Computed values

According to r2SCAN+rVV10, a free-standing (100) film of 6 cation layers cut from cubic (fluorite, Fm-3m) CeO2 (at -2% biaxial strain, bare) (remark: not checked against measurements) has a normal stress along the film's 5.32 Å in-plane cell edge for bulk material under identical strain (compression negative) of -8.69 GPa, a bulk stress σ_yy at the same strain (y in-plane and perpendicular to the 5.32 Å cell edge, tension positive) of -8.69 GPa, a magnitude of the in-plane shear stress along the 5.32 Å cell edge in the bulk crystal at the same strain of 0.00 GPa, a surface stress f along the 5.32 Å cell axis (f > 0 for tension) of 2.28 N/m, an in-plane surface stress normal to the 5.32 Å lattice vector (positive = tensile) of 2.28 N/m and a magnitude of the surface shear stress along the 5.32 Å cell edge of 3.82 N/m.